First-principles data

LaAlS3 (space group R-3c) by rSCAN → formation enthalpy -1.82 eV per atom
Au3Sn2Sb (space group C2/c) by DFT (r2SCAN) → DOS near E_F (about ±0.4 eV) 0.371 states/eV per atom